Simulation summary

Bi5Se8 in F-43m, (001) surface, 6.0 Å film; PBEsol; work function φ: 5.08 eV